DFT results

ScMgZr₂ [P4mm, #99] / DFT (r2SCAN) / shear elastic modulus 29.0 GPa / Young's modulus 75.9 GPa / Poisson's ratio ν 0.31 / mass per unit volume 4.48 g/cm^3 / K 66.6 GPa / universal anisotropy index A^U 2.4
YAu₄Si₂ [Cmmm, #65] / DFT (r2SCAN) / shear elastic modulus 31.8 GPa / Young's modulus 87.9 GPa / Poisson's ratio ν 0.38 / mass per unit volume 12.1 g/cm^3 / K 122 GPa / universal anisotropy index A^U 1.2
SrZn₂Ga₂ [I4/mmm, #139] / DFT (r2SCAN) / shear elastic modulus 35.3 GPa / Young's modulus 88.0 GPa / Poisson's ratio ν 0.25 / mass per unit volume 5.89 g/cm^3 / K 57.9 GPa / universal anisotropy index A^U 0.35
Sc₂CuZn [Fm3̄m, #225] / DFT (r2SCAN) / shear elastic modulus 46.9 GPa / Young's modulus 120 GPa / Poisson's ratio ν 0.28 / mass per unit volume 5.12 g/cm^3 / K 88.9 GPa / universal anisotropy index A^U 0.68
CaCuMg₁₄O₁₆ [P4/mmm, #123] / DFT (r2SCAN) / shear elastic modulus 120 GPa / Young's modulus 289 GPa / Poisson's ratio ν 0.20 / mass per unit volume 3.77 g/cm^3 / K 162 GPa / universal anisotropy index A^U 0.16
CaMgAu₂Zn [I4̄m2, #119] / DFT (r2SCAN) / shear elastic modulus 17.4 GPa / Young's modulus 48.2 GPa / Poisson's ratio ν 0.39 / mass per unit volume 8.34 g/cm^3 / K 67.9 GPa / universal anisotropy index A^U 2.2
Sc₃MgHf₂ [P4/mmm, #123] / DFT (r2SCAN) / shear elastic modulus 36.5 GPa / Young's modulus 92.0 GPa / Poisson's ratio ν 0.26 / mass per unit volume 6.10 g/cm^3 / K 64.2 GPa / universal anisotropy index A^U 1.1
LaPtZnGe₂ [P4/nmm, #129] / DFT (r2SCAN) / shear elastic modulus 45.1 GPa / Young's modulus 118 GPa / Poisson's ratio ν 0.31 / mass per unit volume 9.16 g/cm^3 / K 102 GPa / universal anisotropy index A^U 0.12